crystal & space group & theory & remark & heat of formation [eV atom⁻¹] \\
\hline
H2As2ZrO6 & P-3m1, no. 164 & SevenNet-l3i5+D3(BJ) (machine-learned potential) & - & -1.46 \\
InK2CsCl6 & R3, no. 146 & DFT-LDA & - & -1.86 \\
GaRhRuZr & F-43m, no. 216 & SevenNet-l3i5 (machine-learned potential) & - & -0.73 \\
Bi3Sc6TeSe2 & C2/m, no. 12 & SevenNet-0 (machine-learned potential) & - & -1.17 \\
Al2Cd3ZnBa2Si2 & C2, no. 5 & r2SCAN meta-GGA & - & -0.30 \\
Au3Co & P4/mmm, no. 123 & SCAN+rVV10 & not the ground state; doubtful: it includes the strain energy of another functional's geometry & 0.02 \\
PtNbSe4 & P2/m & HSE06+D3(BJ) & - & -0.52 \\
InHCl & I4/mmm & GGA-PBEsol & - & -0.51 \\